Calculated properties

## Fe (P6/mmm, hexagonal), (10-10) surface plane, slab thickness = 7.8 Å
PBEsol results
remark: doubtful
vacuum work function: 4.33 eV
experimental value: Fe (phase not stated): work function = 4.5 eV (value at 0 K)

## Ir3PtGa4 (P4/mmm, tetragonal), (110) surface plane, slab thickness = 4.1 Å
HISS results
vacuum work function: 5.03 eV

## AgCuZn2 (R-3m, rhombohedral), (11-20) surface plane, slab thickness = 6.9 Å
vdW-DF-C09 results
vacuum work function: 4.06 eV

## SrZnSn2 (P21/m), (010) surface, 11.3 Å film
HISS results
vacuum work function: 4.01 eV

## ZrFe4Si2 (P4_2/mnm, tetragonal), (100) surface plane, slab thickness = 10.3 Å
HSE06 results
remark: doubtful
vacuum work function: 4.68 eV

## Ba2CaTaO6 (C2/m, monoclinic), (010) surface plane, slab thickness = 5.9 Å
WC results
vacuum work function: 4.87 eV

## RhNiAl2, slab model of the (110) surface, t ≈ 12 Å, outermost Al atoms replaced with Co
PBEsol results
vacuum work function: 5.02 eV

## NbCuAl (I4mm, tetragonal), (100) surface plane, slab thickness = 5.7 Å
r2SCAN results
vacuum work function: 3.94 eV

## LaNi4Zn2 (I4/mmm), (101) surface, 11.7 Å film
PBEsol results
vacuum work function: 4.60 eV

## Hf3NbN4 (R-3m, rhombohedral), (11-20) surface plane, slab thickness = 7.9 Å
HSE06 results
vacuum work function: 3.56 eV

## Ti3Rh4Au (R-3m, rhombohedral), (10-10) surface plane, slab thickness = 6.3 Å
v2-sregTM results
vacuum work function: 4.15 eV

## Ta5Pt (Cmmm, orthorhombic), (010) surface plane, slab thickness = 13.5 Å
rMS-RPBEl results
vacuum work function: 4.48 eV

## Zr2PdAl, slab model of the (110) surface, approximately 11 Å thick
PBEsol results
vacuum work function: 3.95 eV

## RuZn2Si (P63/mmc), (10-10) surface, 6.9 Å film
BEEF-vdW results
vacuum work function: 4.44 eV

## Mg2CuAl (P4mm, tetragonal), (110) surface plane, slab thickness = 6.4 Å
PBEsol results
vacuum work function: 3.93 eV

## ZrIr (Cmcm), (001) surface, 8.6 Å film
r2SCAN results
vacuum work function: 4.18 eV

## PtCu3 (R-3m), (11-20) surface, 4.0 Å film
PBEsol results
vacuum work function: 4.87 eV

## Hf3TaNi2 (Fmm2), (110) surface, 4.4 Å film
BEEF-vdW results
vacuum work function: 4.01 eV

## Hf2Co3Ge, slab model of the (10-10) surface, slab thickness of about 9 Å, indexed in the ordered cell, Co atoms nearest the surface replaced with Cu
HISS results
vacuum work function: 4.25 eV

## Ag2In (Pnma, orthorhombic), (010) surface plane, slab thickness = 4.2 Å
HSE06 results
vacuum work function: 4.08 eV

## Ti2Pt3Zn (C2/m), (100) surface, 4.1 Å film
HSE06 results
vacuum work function: 4.09 eV

## TiCo (Pnma, orthorhombic), (100) surface plane, slab thickness = 5.2 Å
r²SCAN+rVV10 results
vacuum work function: 3.46 eV

## YbNi2Si2 (I4/mmm), (100) surface, 3.9 Å film
PBEsol results
vacuum work function: 4.16 eV

## MgAgBi (P4/nmm), (001) surface, 20.6 Å film
EV93 results
remark: doubtful
vacuum work function: 3.25 eV